First-principles data

Crystal; Space group; Functional; Formation energy [eV/atom]
C6HI2N3O6; C2; r2SCAN+rVV10; -0.03